DFT results

DFT (r2SCAN) gives a Cd-for-C substitution (Cd_C) in 3C-carborundum (space group F-43m, No. 216) (charge state +4) a distance between Cd and its 4 nearest Si neighbours of 2.41 angstrom and a spring constant along the Cd–Si axis for each of the 4 nearest Si atoms of 8.8 eV/Å².